1. Hf1 Si8 Zr7 (Cm, #8): GGA-PBEsol density of states within about 0.4 eV of the Fermi energy 0.306 states/eV per atom, energy relative to the composition-weighted average of HfSi and ZrSi in their Pnma forms 0.182 meV per atom
2. wurtz-stannite Cu2CdSiS4, Ge_{Cu}, 1/8 substitution: PET-OMat-S (machine-learned potential) substitution energy E_sub 1.85 eV
3. Ba1 Ga1 Zn1 (P63/mmc, #194), (11-20) slab, 8.7-Å-thick slab: rev-vdW-DF2 (remark: doubtful: it includes the strain energy of another functional's geometry) γ_surf 0.76 J/m^2
4. cubic rubidium hexafluorotitanate (Fm-3m, #225), Ti_{i}^×, 36 atoms per supercell, pure elements as reference: r²SCAN (remark: doubtful: the run may have ended in a false, metastable or unconverged electronic or spin state) E_form 0.37 eV
5. VPd5 (Cmmm), (010) surface, 17.1 Å film: r²SCAN net magnetization 0.22 Bohr magnetons per atom
6. La2ScFeO6 (P-1): GGA-PBEsol (remark: not the ground state) largest local spin magnetic moment μ_spin 3.885 μ_B
7. Hf2 Mo1 Pt1 Si2 (Pmc21, #26): r2SCAN+SOC atomic volume 16.3 Å³ per atom
8. Hg1 Mg2 Se4 Zn1 (I-42m, #121): GGA-PBEsol (remark: doubtful) mean high-frequency relative permittivity 6.875, orientationally averaged refractive index in the long-wavelength limit 2.622
9. Mg3Sc3Pd2Au (P-62m), (10-10) surface, 6.2 Å film: r²SCAN average nearest-neighbour interatomic distance 2.679 Å, separation of the film's two opposite outermost atomic planes 4.618 Å, shortest interatomic distance 2.628 Å
10. Cr1 Hf2 Rh1 (P4/mmm, #123): GGA-PBEsol polycrystalline longitudinal elastic wave velocity v_l 4.548 km s⁻¹, transverse wave speed c_T in a polycrystalline solid 2.359 km s⁻¹, θ_D from elastic constants 309.7 K
11. Ag2 Cd1 Se2 Si1 Te2 (C2, #5): HSE calculated widest DOS gap near the Fermi level E_F 1.275 eV, calculated electronic gap between occupied and empty levels 1.275 eV
12. Bi2 Mg1 O6 (P42/mnm, #136), Zr_{Bi}, 1/8 substitution: GAM substitution energy E_sub -5.13 eV